crystal	space group	system	method	remark	result
gas-phase reaction Ga(SiH3)Cl2 → GaCl2 + SiH3	-	-	a collision-limit estimate on PBE0-D3(BJ)	not checked against measurements	log10 of the upper-bound first-order rate constant (s⁻¹) in the high-pressure limit at 200 °C -12.7; log10 of the upper-bound first-order rate constant (s⁻¹) in the high-pressure limit at 300 °C -7.3; log10 of the upper-bound first-order rate constant (s⁻¹) in the high-pressure limit at 400 °C -3.6
reactant complex of the gas-phase ligand exchange ScCp2Cl + SiH3N(CH3)2 → Sc(N(CH3)2)Cp2 + SiH3Cl	-	singlet	ωB97X-D3(BJ)	-	Sc-Cl internuclear distance for the bond broken in going from reactants to products 2.42 angstrom; Sc-Cl Mayer bond order (bond broken by the reaction) 0.89; Si-N internuclear distance for the bond broken in going from reactants to products 1.80 angstrom; Si-N Mayer bond order (bond broken by the reaction) 0.84; Sc-N internuclear distance for the bond formed in going from reactants to products 2.41 angstrom; Sc–N Mayer BO (bond made in the reaction) 0.30
B2H6 adsorbed on fluorinated bixbyite In2O3(111) with 3.4 bridging F per nm²	-	coverage 0.56 per nm², intact	ωB97M-V//r2SCAN+rVV10	not checked against measurements; at best metastable, as a reacted form is lower in r2SCAN+rVV10	binding energy to the surface (negative if bound) -0.55 eV
amorphous InGaZnO_x (In/Ga/Zn molar ratio 3/1/1)	-	In atom (bonded to 6 O; 2.32 Å from the defect) at interstitial H (charge +1; as a hydroxyl; nearest metals In at 2.3 Å, In at 2.6 Å, In at 2.7 Å, In at 2.9 Å and In at 3.3 Å)	LAK on r2SCAN geometries	such values missed their lab check, which had only other elements; a learned potential made the glass; includes a lasting rearrangement of the glass	indium-115 quadrupolar coupling C_Q -95 MHz
diamond (C)	-	oxygen–vacancy pair (V_C–O_C), net spin 0 μB at charge +2 and 1 μB at charge +1	HISS	may be a broken-symmetry spin state	total mass-weighted distortion ΔQ (+2/+1) 0.39 amu^½ Å; maximum atomic displacement between charge states +2 and +1 0.04 angstrom
gas-phase conversion of B(CH3)3 to B(CH3)2(OCH3) via protonolysis by CH3OH with release of CH4	-	-	ωB97X-D3(BJ)	-	S(TS) − S(separated reactants) at 298 K and 1 bar on the singlet spin surface -179.7 J/(mol K); ZPE(TS) − ΣZPE(isolated reactants) for the singlet path 2.5 kJ/mol
Ge	Fd-3m, #227	ordered Ga-for-Ge substitution (1 per 16 Ge sites), neutral Ge15Ga cell of symmetry R3m, in tension along [111], other stresses relaxed	DFT (PBEsol)	-	true stress σ at a tensile strain of 1% 1.18 GPa; true stress σ at a tensile strain of 2.5% 2.87 GPa; true stress σ at a tensile strain of 5% 5.48 GPa; true stress σ at a tensile strain of 7.5% 8.06 GPa; true stress σ at a tensile strain of 10% 10.1 GPa; true stress σ at a tensile strain of 12.5% 11.8 GPa
Mo(110) with no preadsorbed species	-	band of the Mo-N stretch of N bonded to two C and two Mo (mixed with the skeletal bend at N bonded to two C and two Mo; one mode per cell) at the reacting site after the step NMe2* → MeN=CH2* + H* (earlier: NMe2 is adsorbed alone), 1.1 nm² cell	DFT (PBEsol)	not checked against measurements; the product may have lower forms	surface-normal component of the infrared intensity per cell 0.0 km/mol
H interstitial in an amorphous In-Ga mixed oxide (In:Ga = 1:2 by moles of metal)	-	mean over sites	HISS	a learned potential made the glass; not checked against measurements; some of its traps are shallow in r2SCAN, and may ionise in a larger cell	energy of a hydroxyl with two nearby trapped electrons relative to the hydride in charge state -1 -0.19 eV
wurtzite-phase GaN (0001) layer between two grounded V-terminated VN (111) contacts	-	8 cation planes thick, rock-salt VN strained to fit the film, single domain	r2SCAN+rVV10	not checked against measurements; an interface reacted	out-of-plane strain εzz in the middle of the film (vs. bulk at the same in-plane lattice constants) 0.1 %
TiB2	P6/mmm, #191	mode I cleavage on (10-10), AlB2-type structure, with a stepped cut in a cell of 3.02 × 6.45 Å	PBEsol on rescaled r2SCAN geometries	not checked against measurements	relaxed W_sep (two-surface total, lowest-energy r2SCAN geometry found) 9.24 J m⁻²
SnF4(001) surface	-	reaction Sn(CO)* + 4 F* → Sn vacancy + SnF4(CO)(g) at a top Sn atom (originally bonded to 6 F), 1.65 nm² cell	ωB97M-V//r2SCAN+rVV10	not checked against measurements; a state may be metastable	energy required for desorption of the etch product 3.68 eV
amorphous phase of InGaZnO4 (3 K/ps quench)	-	H atom (neighbours Ga at 1.56 Å (which has 3 O); nearest O at 2.66 and 2.68 Å) at an O vacancy holding one H (charge -1; as H on metal; the missing O was bonded to 3 Ga; nearest metals Ga at 1.7 Å, Ga at 2.0 Å, Ga at 2.2 Å, Ga at 3.0 Å and Zn at 3.3 Å)	HSE06 on r2SCAN geometries	such values missed their lab check, which had only other elements; a learned potential made the glass; metals trap two of the electrons, and in HSE06 such forms are almost never as stable as charge +1	²H quadrupolar coupling constant (C_Q) 0.085 MHz; asymmetry parameter of the nuclear quadrupole interaction 0.04
periclase (MgO)	-	hydrogen–scandium defect pair (H_i–Sc_Mg), in its lowest form at each charge	HSE06 hybrid DFT	not checked against measurements	elastic dipole P at charge 0, with Pij = P δij (positive for expansion of the host) 11.7 eV
tetragonal rutile SnO2	-	substitutional zinc on the tin site, charge 0, spin 1, about C2v symmetry, nucleus: Zn with 4 O at 1.98 to 2.08 Å, part of the defect, 2.32 Å from the atom with the most spin	r2SCAN on HSE06 geometries	a lower, rearranged state exists	eQV_zz/h (⁶⁷Zn) 17.5 MHz; Voronoi spin population of the atom -0.007 electrons
amorphous Ga-Zn mixed oxide with a molar Ga-to-Zn ratio of 2:1	-	Ga atom (neighbours O at 1.81, 1.82, 1.82 and 1.85 Å; nearest metal Zn at 3.14 Å), defect-free, quenched sample 5	HSE06 ΔSCF on r2SCAN geometries	not checked against measurements; a learned potential made the glass	Ga 2p binding energy relative to the average for gallium in the defect-free film -0.27 eV
amorphous InGaZnO_x (In/Ga/Zn molar ratio 2/1/1)	-	O atom (bonded to 3 In and 1 Ga; 3.13 Å from the defect) at an O vacancy holding one H (charge +1; as H on metal; the missing O was bonded to 3 In; nearest metals In at 1.9 Å, In at 2.1 Å, In at 2.3 Å, In at 3.1 Å and Ga at 3.3 Å)	r2SCAN meta-GGA	such values missed their lab check; a learned potential made the glass	C_Q (e²qQ/h) of ¹⁷O -2.30 MHz; asymmetry parameter of the nuclear quadrupole interaction 0.81
SiH2Cl2* → SiH2Cl* + Cl* on the Ni-terminated (100) surface of δ-Ni2Si (b < a < c setting) with 5.7 CO/nm² preadsorbed	-	1.05 nm² cell	harmonic transition-state theory on optB88-vdW//rev-vdW-DF2	the same calculation in rev-vdW-DF2 missed its lab check on clean surfaces' barriers; the layer rearranges into a higher form than its reference, and a lower one may exist; the barrier may be too high, as the path starts above the reactants' lowest state; the saddle has no imaginary mode on a rigid slab; the barrier may be too low, as DFT didn't follow the whole path	300 °C reverse rate constant per site at unit coverages, log10(k/s⁻¹) 3.9
reaction Ru(Me-amd)* → Ru* + Me-amd* on Al/Ru-terminated RuAl(110)	-	Me-amd: N,N'-dimethylacetamidinate	harmonic transition-state theory on optB88-vdW//rev-vdW-DF2	the same calculation in rev-vdW-DF2 missed its lab check on barriers	log₁₀ of the forward rate constant kf (s⁻¹) at 200 °C 4.5; log₁₀ of the forward rate constant kf (s⁻¹) at 300 °C 5.6; log₁₀ of the forward rate constant kf (s⁻¹) at 400 °C 6.5; 300 °C reverse rate constant per site at unit coverages, log10(k/s⁻¹) 8.2
bare (111)-oriented platinum surface	-	C atom (in C9H15Pt; bonded to 3 H and Pt; 5.7 Å above the adsorbate-free surface's top heavy atom) of the adsorbed product of the step Pt(MeCp)Me3 → C9H15Pt* + H* (Pt(MeCp)Me3 dissociates at a C-H bond of the ring's methyl), coverage 0.94 per nm²	r2SCAN on r2SCAN+rVV10 geometries	the program warned about the relaxation's electronic state; the product may have lower forms	initial-state Bader charge of C (no core hole) -0.12 e
amorphous Hf2Si2O5N2	-	reaction Hf-O + H2 → Hf-H + H-O of one molecule with one Hf-O bond, at the bond with the lowest transition state found	r2SCAN+rVV10	barely checked against measurements; a learned potential made the glass; probably about 0.2 eV too low, to judge by coupled cluster on molecules; the search is unsure in glasses with a metal; the attacked bond doesn't fully break; a higher saddle may lie on the way	activation energy relative to the molecule's lowest-energy state next to the bond 0.91 eV
a Si vacancy with added 2 H near the interface of Si4O5N2 on Si(001)	-	3.4 Å into the Si from interface 1	HSE06 hybrid DFT	one site in one model	net spin magnetic moment in charge state -1 1 μB; highest Hirshfeld atomic spin density, on Si, q = -1 0.29 μB
amorphous Ga-Zn mixed oxide with a molar Ga-to-Zn ratio of 1:1	-	Ga atom (bonded to 4 O; 3.83 Å from the defect) at an O vacancy holding one H (charge -1; as H on metal; the missing O was bonded to 1 Ga and 3 Zn; nearest metals Zn at 1.7 Å, Ga at 1.7 Å, Zn at 1.8 Å, Zn at 2.1 Å and Zn at 3.7 Å)	LAK on r2SCAN geometries	such values missed their lab check; a learned potential made the glass; it may ionize in a larger cell; metals trap two of the electrons	gallium-71 quadrupolar coupling C_Q -17.8 MHz
MgZn7Se8	F-43m	Rh on Mg's site, an ordered alloy	r2SCAN meta-GGA	-	closest rhodium–selenium distance, charge state +2 2.39 angstrom; Δr(Rh) from the lattice site, q = +2 0.02 angstrom; closest rhodium–selenium distance, charge state +1 2.41 angstrom; Δr(Rh) from the lattice site, q = +1 0.05 angstrom; closest rhodium–selenium distance, charge state 0 2.51 angstrom; Δr(Rh) from the lattice site, q = 0 0.01 angstrom